{"compound": "ZrGeTe4", "space_group": "Cmc21", "method": "r²SCAN+D3(BJ)", "maximum first-shell bond length around germanium [Å]": 2.854}
{"compound": "Ge2Sb2Te5", "space_group": "Cm", "system": "+3% biaxial strain in the (001) plane", "method": "DFT (PBEsol)", "maximum first-shell bond length around germanium [Å]": 3.222, "perpendicular strain ε⊥ along the (001) normal [%]": -1.247}
{"compound": "Ge3Sn2SiN8", "space_group": "Pm", "system": "+3% uniaxial strain along [100]", "method": "DFT (PBEsol)", "maximum first-shell bond length around germanium [Å]": 1.876, "average transverse strain [%]": -0.876}
{"compound": "Mg2GeSnO6", "space_group": "Cc", "system": "+0.5% biaxial strain in the (100) plane", "method": "r2SCAN meta-GGA", "maximum first-shell bond length around germanium [Å]": 1.807, "perpendicular strain ε⊥ along the (100) normal [%]": -0.340}
{"compound": "Ir2GeSi", "space_group": "P21", "system": "+1.5% biaxial strain in the (001) plane", "method": "DFT (PBE)", "maximum first-shell bond length around germanium [Å]": 3.071, "perpendicular strain ε⊥ along the (001) normal [%]": -1.657}
{"compound": "NiPtGe2", "space_group": "Pmn21", "system": "-1% biaxial strain in the (001) plane", "method": "r2SCAN meta-GGA", "maximum first-shell bond length around germanium [Å]": 2.622, "perpendicular strain ε⊥ along the (001) normal [%]": 1.281}
{"compound": "Ge2SiN4", "space_group": "Imma", "system": "-1% biaxial strain in the (001) plane", "method": "DFT (PBE)", "maximum first-shell bond length around germanium [Å]": 2.013, "perpendicular strain ε⊥ along the (001) normal [%]": 0.804}
{"compound": "Ir3Mn3La2Ge4", "space_group": "P2/m", "system": "-0.75% biaxial strain in the (001) plane", "method": "DFT (PBEsol)", "maximum first-shell bond length around germanium [Å]": 2.538, "perpendicular strain ε⊥ along the (001) normal [%]": 0.578}
{"compound": "GeSi2N4", "space_group": "Pm", "system": "-1% biaxial strain in the (001) plane", "method": "DFT (PBE)", "maximum first-shell bond length around germanium [Å]": 1.872, "perpendicular strain ε⊥ along the (001) normal [%]": 0.753}
{"compound": "Ge5Sn", "space_group": "P2/m", "system": "-1.2% biaxial strain in the (001) plane", "method": "DFT (PBEsol)", "maximum first-shell bond length around germanium [Å]": 2.610, "perpendicular strain ε⊥ along the (001) normal [%]": 0.663}
{"compound": "Ni4GeSi3", "space_group": "Pm", "system": "+1% uniaxial strain along [100]", "method": "DFT (PBE)", "maximum first-shell bond length around germanium [Å]": 2.750, "average transverse strain [%]": -0.308}
{"compound": "Co3PtGeSi3", "space_group": "Pm", "system": "-1.2% biaxial strain in the (001) plane", "method": "DFT (PBE)", "maximum first-shell bond length around germanium [Å]": 2.758, "perpendicular strain ε⊥ along the (001) normal [%]": 1.122}
{"compound": "GeSi5", "space_group": "P2/m", "system": "at 2 GPa", "method": "DFT (PBEsol)", "maximum first-shell bond length around germanium [Å]": 2.424, "relative change in volume ΔV/V0 [%]": -2.103}
{"compound": "Pt5NiGe3Si", "space_group": "Amm2", "system": "-2% uniaxial strain along [100]", "method": "DFT (PBEsol)", "maximum first-shell bond length around germanium [Å]": 2.637, "average transverse strain [%]": 0.904}
{"compound": "ZrGe2SiO8", "space_group": "C2", "system": "+1.5% biaxial strain in the (001) plane", "method": "DFT (PBEsol)", "maximum first-shell bond length around germanium [Å]": 1.750, "perpendicular strain ε⊥ along the (001) normal [%]": 0.075}
{"compound": "Ti3HfSi2Ge2", "space_group": "Pm", "system": "-1.5% biaxial strain in the (001) plane", "method": "r2SCAN meta-GGA", "maximum first-shell bond length around germanium [Å]": 2.990, "perpendicular strain ε⊥ along the (001) normal [%]": 1.385}
{"compound": "Ni3IrGeSi3", "space_group": "Pm", "system": "-1.5% biaxial strain in the (001) plane", "method": "DFT (PBEsol)", "maximum first-shell bond length around germanium [Å]": 2.716, "perpendicular strain ε⊥ along the (001) normal [%]": 1.585}
{"compound": "GeSi11", "space_group": "Pmm2", "method": "DFT (PBEsol)", "maximum first-shell bond length around germanium [Å]": 2.403}
{"compound": "GeSi15", "space_group": "Amm2", "system": "+1% biaxial strain in the (010) plane", "method": "r2SCAN meta-GGA", "maximum first-shell bond length around germanium [Å]": 2.411, "perpendicular strain ε⊥ along the (010) normal [%]": -0.446}
{"compound": "Si8C7Ge", "space_group": "Pm", "system": "-0.75% uniaxial strain along [010]", "method": "DFT (PBEsol)", "maximum first-shell bond length around germanium [Å]": 2.239, "average transverse strain [%]": 0.126}
{"compound": "Ti3GeO8", "space_group": "Cmmm", "system": "+1.2% biaxial strain in the (010) plane", "method": "DFT (PBE)", "maximum first-shell bond length around germanium [Å]": 1.992, "perpendicular strain ε⊥ along the (010) normal [%]": -0.397}
{"compound": "GePb5C5Sn", "space_group": "Cm", "system": "+1% biaxial strain in the (001) plane", "method": "DFT (PBEsol)", "maximum first-shell bond length around germanium [Å]": 2.630, "perpendicular strain ε⊥ along the (001) normal [%]": -0.471}
{"compound": "NiPdGeSi", "space_group": "Pm", "system": "+1.5% biaxial strain in the (001) plane", "method": "DFT (PBE)", "maximum first-shell bond length around germanium [Å]": 2.884, "perpendicular strain ε⊥ along the (001) normal [%]": -1.472}
{"compound": "Mg3GeO4", "space_group": "Cm", "system": "-3% biaxial strain in the (010) plane", "method": "rev-vdW-DF2", "maximum first-shell bond length around germanium [Å]": 1.904, "perpendicular strain ε⊥ along the (010) normal [%]": 1.653}